DFT results

CoNiSi₄ in R-3m, substitutional Sn on the Si site (10-fold site), 1 in 16
functional: PET-OMAD-S (machine-learned potential)
substitution energy: 1.7 eV

chalcopyrite AgGaTe₂, substitutional Sn on the Ga site, 1 in 8
functional: GGA-PBEsol
remark: doubtful
substitution energy: 0.9 eV

W₂MoReS₈ in Pmm2, substitutional Ta on the W site (site 1 of 2), 1 in 4
functional: DFT-LDA
remark: doubtful: it includes the strain energy of another functional's geometry
substitution energy: -2.2 eV

Li₂MgSi in P-43m, substitutional P on the Si site, 1 in 8
functional: PET-OMat-S (machine-learned potential)
substitution energy: -0.7 eV

Ni2AsBi in P-6m2, In substituting for Bi, 1 in 8
functional: GGA-PBEsol
substitution energy: -0.4 eV

CrC in Fm-3m, substitutional Nb on the Cr site, 1 in 16
functional: PET-OMat-S (machine-learned potential)
substitution energy: -0.2 eV

Si₄C₃Ge in Amm2, substitutional Sb on the Ge site, 1 in 4
functional: r2SCAN meta-GGA
substitution energy: 2.0 eV

W₂C in P-31m, substitutional Cl on the C site (site 1 of 2), 1 in 9
functional: AM05
remark: doubtful: it includes the strain energy of another functional's geometry
substitution energy: 5.9 eV

InGa₂P₂As in P3m1, substitutional Se on the P site (next to 3 Ga and 1 In), 1 in 8
functional: GGA-PBEsol
remark: doubtful
substitution energy: 0.2 eV

WMo2S6 in Cm, Fe substituting for Mo (site 2 of 2), 1 in 6
functional: PBE+D3(BJ)
substitution energy: 3.1 eV

HfTi₃Si₈ in C222, substitutional Ga on the Si site (site 1 of 3), 1 in 16
functional: GGA-PBEsol
substitution energy: 0.6 eV

Ga3AsP2 in P21, Cd substituting for Ga (site 2 of 3), 1 in 12
functional: rSCAN
remark: doubtful: it includes the strain energy of another functional's geometry
substitution energy: 1.5 eV

rutile TiO₂, substitutional F on the O site, 1 in 16
functional: GGA-PBEsol
substitution energy: -0.4 eV

Mo₂Pt₄NiSi₅ in Pm, substitutional Sb on the Si site (site 5 of 5), 1 in 10
functional: AM05
remark: doubtful: it includes the strain energy of another functional's geometry
substitution energy: 1.1 eV

NaTlO₂ in R-3m, substitutional N on the O site, 1 in 14
functional: WC
remark: doubtful: it includes the strain energy of another functional's geometry
substitution energy: 4.3 eV

CdZnSeS in Pmm2, substitutional As on the S site, 1 in 8
functional: MACE-MPA-0+D3(BJ) (machine-learned potential)
substitution energy: 1.8 eV

AuCu3Sn4 in P2/m, Al substituting for Sn (next to 2 Au and 4 Cu), 1 in 16
functional: PET-MAD-S 1.6 (machine-learned potential)
substitution energy: 0.0 eV

Hf₂TiSe₆ in P-3m1, substitutional vanadium on the Ti site, 1 in 4
functional: PBE+D3(BJ)
substitution energy: 1.7 eV

CuZnO₂ in P3m1, substitutional F on the O site (site 3 of 6), 1 in 18
functional: r2SCAN+D3(BJ)-ATM
substitution energy: -1.4 eV

ZnS in Cm, substitutional Sb on the S site (site 1 of 5), 1 in 15
functional: TPSS
remark: doubtful: it includes the strain energy of another functional's geometry
substitution energy: 3.1 eV

ScInGa₂O₆ in P-3m1, substitutional Ge on the Ga site, 1 in 6
functional: r2SCAN+rVV10
substitution energy: 2.4 eV

ScInAlN3 in P-3m1, C substituting for N (next to 6 In), 1 in 24
functional: GGA-PBE
substitution energy: 2.7 eV

Sb₄SeSTe₄ in P1, substitutional Bi on the Te site (site 1 of 4), 1 in 12
functional: RPBE
remark: doubtful: it includes the strain energy of another functional's geometry
substitution energy: 0.6 eV

In₃Al₂P₂As₃ in Cm, substitutional Pb on the In site (next to 1 As and 3 P), 1 in 9
functional: DFT-LDA
remark: doubtful: it includes the strain energy of another functional's geometry
substitution energy: 1.5 eV